α-Al$_2$O$_3$, (0001) surface plane
functional: r2SCAN+rVV10
surface energy σ: 2.12 J m⁻²
observed: Al2O3 (R-3c): mean surface energy = 1 J/m² (from equilibrium with liquid nickel, sessile drop)

antiperovskite Mg$_3$SbN
functional: the study of doping limits (r2SCAN, against HSE06's band edges)
n-type doping limit (E$_{CBM}$ − E$_F$): -0.421 eV
VBM-referenced Fermi energy at the hole-doping limit: -0.32 eV

Hf$_3$Ni$_4$Ge$_4$ (Immm), (121) surface plane
functional: RPBE
E$_{ads}$ of CO (RPBE): -1.52 eV

Mg$_2$Ag$_3$Ga$_3$ (Pmmm)
functional: r2SCAN meta-GGA
shear modulus: 22 GPa
Young's modulus (Y): 61 GPa

KN$_3$O$_4$ (P2$_1$/c)
functional: r2SCAN meta-GGA
volumetric mass density: 2.24 g/cm3
energy above the lowest-energy combination of other phases: 251 meV atom⁻¹
atomization energy per atom: 3.77 eV atom⁻¹
observed: density = 2.171 g/cm³

Sm$_{10}$Te$_{19}$ (P4$_2$/n)
functional: r2SCAN+rVV10
shear modulus: 32 GPa
Young's modulus (Y): 82 GPa

Y$_{27}$AsN$_{26}$ (Fm$\bar{3}$m)
functional: r2SCANh
mean atomic volume: 15.0 Å³/atom

AuSc$_{16}$Mo$_7$O$_{48}$ (Fmmm)
functional: r2SCAN meta-GGA
theoretical electronic band gap: 0.00 eV

LiInP$_2$Se$_6$ (C2)
functional: the study of doping limits (r2SCAN+rVV10, against HSE06's band edges)
n-type doping limit (E$_{CBM}$ − E$_F$): 0.49 eV
VBM-referenced Fermi energy at the hole-doping limit: 0.17 eV

olivine-type Mg$_2$SiS$_4$ (Pnma), (100) surface plane
functional: r2SCAN meta-GGA
r2SCAN molecular adsorption energy of H$_2$: -0.06 eV

ZrPdAl$_2$ (Cmcm), (130) surface plane
functional: RPA, on RPBE's structures
RPA adsorption energy of CO: -1.71 eV

NiTiTeO6 (#163)
functional: r2SCAN+U
net spin moment: 0.00 μ_B/atom

chalcopyrite BeSnP$_2$
functional: r2SCAN meta-GGA
shear modulus: 55 GPa
Young's modulus (Y): 134 GPa

Sc$_4$Sb$_3$Se (R$\bar{3}$m), (01$\bar{1}$5) surface plane
functional: r2SCAN+rVV10
work function: 3.94 eV

Be2TeSe (I-42d)
functional: r2SCAN+rVV10
shear modulus: 49 GPa
Young's modulus (Y): 120 GPa

Sc5Ru (C2/m)
functional: r2SCAN+rVV10
surface energy weighted by Wulff facet area fractions: 1.45 J m⁻²
percentage area of the main crystallographic form in the equilibrium habit: 15 %
equilibrium crystal shape (ECS) flatness: 1.15
elongation of the Wulff shape: 1.12
degree of sphericity of the equilibrium crystal habit: 0.95
5 nm particle formation energy: 0.038 eV atom⁻¹

Sc4HgS2 (Cmcm)
functional: r2SCAN meta-GGA
bulk modulus: 91 GPa

Cu2AlBO4 (I-4)
functional: r2SCAN meta-GGA
volumetric mass density: 5.05 g/cm3
energy above the lowest-energy combination of other phases: 196 meV atom⁻¹
atomization energy per atom: 5.46 eV atom⁻¹

LiSr$_4$B$_3$N$_6$ (Im$\bar{3}$m), (100) surface plane
functional: r2SCAN meta-GGA
surface energy σ: 1.17 J m⁻²

Mg$_3$ZnS$_4$ (Pmn2$_1$)
functional: DD-RSH-CAM with spin-orbit coupling
theoretical electronic band gap: 5.23 eV

Zr2N2Se (P63/mmc), (0001) surface
functional: r2SCAN meta-GGA
surface energy σ: 1.02 J m⁻²

Hf$_2$Zr$_2$N$_3$ (R$\bar{3}$m)
functional: r2SCAN meta-GGA
shear modulus: 141 GPa
Young's modulus (Y): 350 GPa

Y$_3$RuCu$_2$ (P4/mmm)
functional: r2SCAN, from the Fermi surface
directionally averaged Drude plasma energy: 4.61 eV

SrWN$_3$ (P1)
functional: HSE06 hybrid DFT
theoretical electronic band gap: 2.02 eV